{"formula": "BaCu2(PO4)2", "sg": "P-1", "xc": "DFT (r2SCAN)", "B/G": 1.73, "speed of sound (longitudinal) [km/s]": 5.01, "shear wave velocity [km/s]": 2.86, "mean sound velocity v_m [km/s]": 3.18, "Θ_D [K]": 409, "minimum phonon thermal conductivity [W m-1 K-1]": 1.1}